{"compound": "SiH3SiHSiH3/Cl-covered δ-Ni2Si(100) (b < a < c, Ni-terminated, 5.7 Cl/nm²)", "system": "simulation cell of 1.05 nm² in the surface plane", "method": "optB88-vdW//rev-vdW-DF2", "remark": "the same calculation in rev-vdW-DF2 missed its lab check on clean surfaces", "ΔE_form (ref. SiH4(g) and H2(g)) [eV]": -1.32}
{"compound": "CH adsorbed on the O-precovered (12.1 nm⁻²), Si-terminated (112) surface of tetragonal WSi2", "system": "simulation cell of 1.24 nm² in the surface plane", "method": "RPBE//rev-vdW-DF2", "remark": "the same calculation in rev-vdW-DF2 missed its lab check on clean surfaces; the surface itself rearranges; the layer rearranges into a higher form than its reference, and a lower one may exist; may include a further rebuilding of the surface", "ΔE_form (ref. CH4(g) and H2(g)) [eV]": 2.05, "change in adsorbate binding energy from the clean surface (positive = weakened, negative = strengthened) [eV]": 0.91}
{"compound": "near-interfacial V_O in an amorphous HfO2/Al2O3 bilayer, both layers amorphous", "system": "4.1 Å deep in a-Al2O3 from interface 1, bonded to 3 Al, for EF at the valence band edge of a-HfO2 and O2 molecules as the reservoir", "method": "HSE06", "remark": "one site in one model; not checked against measurements", "formation energy, charge state 0 [eV]": 6.68}
{"compound": "H adatom on Mo(321) precovered with 14.4 NH per nm²", "system": "simulation cell of 1.11 nm² in the surface plane", "method": "rev-vdW-DF2", "remark": "this method missed its lab check on clean surfaces; the search may have missed a lower arrangement of the layer", "formation energy referenced to gas-phase H2 [eV]": -0.77, "change in adsorbate binding energy from the clean surface (positive = weakened, negative = strengthened) [eV]": -0.01}
{"compound": "cyclo[C(CH2CH)CHCHCHCH] adsorbed on Ir(100)", "method": "r2SCAN+rVV10//rev-vdW-DF2", "remark": "the same calculation in rev-vdW-DF2 missed its lab check", "ΔE_form (ref. CH4(g) and H2(g)) [eV]": 4.74}
{"compound": "HfH(NH2) adsorbed on Hf/N-terminated HfN(100)", "method": "optB88-vdW//rev-vdW-DF2", "remark": "the same calculation in rev-vdW-DF2 missed its lab check", "reaction energy for formation from Hf(s) and NH3(g) [eV]": -1.42}
{"compound": "interstitial O near the interface of SiO2 on 4H-SiC(11-20)", "system": "1.7 Å into the 4H-SiC from interface 2, bonded to 3 Si at charge +2, bonded to 1 C + 1 Si at charge -2, Fermi level at the VBM of 4H-SiC, against O2 molecules", "method": "HISS", "remark": "one site in one model; includes a wider rearrangement of the stack; the defect moves or rebonds away from this site; not converged with the cell's size; not checked against measurements", "formation energy, charge state +2 [eV]": -3.93}
{"compound": "Al(N(CH3)2)(Me-amd) adsorbed on Al/Cu-terminated θ-CuAl2(101)", "system": "Me-amd: N,N'-dimethylacetamidinate", "method": "rev-vdW-DF2", "remark": "this method missed its lab check", "formation energy referenced to solid Al and gas-phase CH4, NH3 and H2 [eV]": 3.31}
{"compound": "H adatom on Rh(211) precovered with 9.4 CO per nm²", "system": "simulation cell of 1.07 nm² in the surface plane", "method": "rev-vdW-DF2", "remark": "this method missed its lab check on clean surfaces", "formation energy referenced to gas-phase H2 [eV]": -0.32, "change in adsorbate binding energy from the clean surface (positive = weakened, negative = strengthened) [eV]": 0.24}
{"compound": "interstitial H near the interface of amorphous HfO2 on amorphous InGaZn4O7", "system": "5.8 Å into the amorphous HfO2 from interface 2, bonded to 1 O at charge +1, bonded to 2 Hf at charge -1, Fermi level at the VBM of amorphous InGaZn4O7, against H2 molecules", "method": "HSE06", "remark": "one site in one model; its depth differs with its charge; not checked against measurements", "formation energy, charge state -1 [eV]": 4.53}
{"compound": "interstitial O2 molecule in amorphous In-Ga-Zn oxide (In:Ga:Zn = 3:1:1)", "system": "adjacent to a void, where the charge 0 state is a triplet O2 molecule with no metal bound to either O, Fermi energy at the conduction band edge, relative to gaseous O2", "method": "r2SCAN", "remark": "a learned potential made the glass; not checked against measurements, and a related check on crystals missed; without dispersion; one site in one model; includes a lasting rearrangement of the glass", "formation energy of the defect in the -2 charge state [eV]": 0.10}
{"compound": "CCNH on Pt(111)", "method": "RPBE//rev-vdW-DF2", "remark": "the same calculation in rev-vdW-DF2 missed its lab check", "E_form (ref. CH4(g), NH3(g), H2(g)) [eV]": 4.22}